Calculated properties

Calculations on the reaction O-H* + WOCl4 → O-WOCl3* + HCl on amorphous Al2O3 with 7.2 OH/nm² (1.11 nm² slab cell, gas phase at 10 Pa) with transition-state theory on r2SCAN+rVV10 (remark: not checked against measurements; one patch of a glass that a learned potential made; other bonds change too; the slab has a lower form) yield an E_a for desorption of the gaseous product (Arrhenius, 250 °C) of 0.42 eV, a log10 of the pre-exponential of the product desorption step in s⁻¹ at 250 °C of 14.2 and a base-10 logarithm of the product desorption rate constant in s⁻¹ at 250 °C of 10.2.

With transition-state theory on r2SCAN+rVV10, we obtain for the reaction N-H* + BCl3 → N-BCl2* + HCl on amorphous Si3N4 with 4.3 NH2 and 4.3 NH per nm² (1.16 nm² cell, gas at 10 Pa) (remark: not checked against measurements; its edge-sharing tetrahedra may be unusually reactive; one patch of a glass that a learned potential made; the adsorbed by-product has given its proton to another atom; the slab has a lower form) an E_a for desorption of the gaseous product (Arrhenius, 250 °C) of 0.77 eV, a log10 of the pre-exponential of the product desorption step in s⁻¹ at 250 °C of 16.2 and a base-10 logarithm of the product desorption rate constant in s⁻¹ at 250 °C of 8.9.

Calculations on the reaction OH* + HCOOH → O2CH* + H2O on amorphous SiO2 with 4.1 OH/nm² (1.45 nm² slab cell, gas phase at 10 Pa) with transition-state theory on r2SCAN+rVV10 (remark: not checked against measurements; one patch of a glass that a learned potential made; other bonds change too; the slab has a lower form; with estimated vibrations) yield an E_a for desorption of the gaseous product (Arrhenius, 250 °C) of 0.48 eV, a log10 of the pre-exponential of the product desorption step in s⁻¹ at 250 °C of 15.7 and a base-10 logarithm of the product desorption rate constant in s⁻¹ at 250 °C of 11.1.

With transition-state theory on ωB97M-V//r2SCAN+rVV10, we obtain for the reaction Si-H* + HfCp2Me2 → Si-Hf(C5H5)2Me* + CH4 (HfCp2Me2 = bis(cyclopentadienyl)dimethylhafnium) on H-passivated Si(100)-2×1 with each dimer atom bonded to one H (1.18 nm² slab cell, gas phase at 10 Pa) (remark: not checked against measurements) an E_a for desorption of the gaseous product (Arrhenius, 250 °C) of 0.10 eV and a base-10 logarithm of the product desorption rate constant in s⁻¹ at 250 °C of 11.6.

Calculations on the reaction O-H* + Ru(EtCp)2 → O-Ru(EtCp)* + EtCpH (Ru(EtCp)2 = bis(ethylcyclopentadienyl)ruthenium) at a full inhibitor layer of trimethoxy(propyl)silane (bound by Si(nPr)(OMe)3 + H* → SiC5H13O2* + CH4O; 1.6 per nm²), less one molecule per cell, on amorphous Ta2O5 with 4.7 OH/nm² (1.27 nm² slab cell, gas phase at 10 Pa) with transition-state theory on optB88-vdW//r2SCAN+rVV10 (remark: not checked against measurements; one patch of a glass that a learned potential made; the slab has a lower form; with estimated vibrations) yield an E_a for desorption of the gaseous product (Arrhenius, 250 °C) of 2.06 eV and a base-10 logarithm of the product desorption rate constant in s⁻¹ at 250 °C of -0.2.

With transition-state theory on rev-vdW-DF2//r2SCAN+rVV10, we obtain for the reaction [C4H10O3P]H* + HfI4 → [C4H10O3P]HfI3* + HI at a full inhibitor layer of butylphosphonic acid (bound by BuPO3H2 + OH* → PC4H10O3* + H2O; 3.3 per nm²) on amorphous HfO2 with 6.7 OH/nm² (1.19 nm² slab cell, gas phase at 10 Pa) (remark: not checked against measurements; one patch of a glass that a learned potential made; with estimated vibrations) an E_a for desorption of the gaseous product (Arrhenius, 250 °C) of 0.43 eV and a base-10 logarithm of the product desorption rate constant in s⁻¹ at 250 °C of 11.4.

With transition-state theory on r2SCAN+rVV10, we obtain for the reaction O-H* + HfCl4 → O-HfCl3* + HCl at a full inhibitor layer of 3-hexyne (bound by hexyne + H* → C6H11*; 2.7 per nm²), less one molecule per cell, on amorphous TiO2 with 4.1 OH/nm² (1.46 nm² slab cell, gas phase at 10 Pa) (remark: not checked against measurements; one patch of a glass that a learned potential made; the separated products may be too high; with estimated vibrations) an E_a for desorption of the gaseous product (Arrhenius, 250 °C) of 0.56 eV, a log10 of the pre-exponential of the product desorption step in s⁻¹ at 250 °C of 15.8 and a base-10 logarithm of the product desorption rate constant in s⁻¹ at 250 °C of 10.4.

Calculations on the reaction C6H9* + H2 → hexyne + H* at a full inhibitor layer of 3-hexyne (bound by hexyne → C6H9* + ½ H2; 3.4 per nm²) on clean W(110) (1.48 nm² slab cell, gas phase at 10 Pa) with transition-state theory on r2SCAN+rVV10 (remark: this method missed its lab check on layers' densities and losses) yield an E_a for desorption of the gaseous product (Arrhenius, 250 °C) of 4.10 eV, a log10 of the pre-exponential of the product desorption step in s⁻¹ at 250 °C of 20.6 and a base-10 logarithm of the product desorption rate constant in s⁻¹ at 250 °C of -18.9.

Calculations on the reaction [C2H5O]* + Hf(NMe2)4 → NMe2* + [C2H5O]Hf(NMe2)3 (Hf(NMe2)4 = tetrakis(dimethylamido)hafnium) at a full inhibitor layer of ethanol (bound by EtOH + OH* → C2H5O* + H2O; 3.4 per nm²) on Mo native oxide, modeled as a-MoO3 with 4.1 OH/nm² (1.46 nm² slab cell, gas phase at 10 Pa) with transition-state theory on HSE06-D3(BJ)//r2SCAN+rVV10 (remark: not checked against measurements; one patch of a glass that a learned potential made; with estimated vibrations) yield an E_a for desorption of the gaseous product (Arrhenius, 250 °C) of 1.38 eV and a base-10 logarithm of the product desorption rate constant in s⁻¹ at 250 °C of 6.2.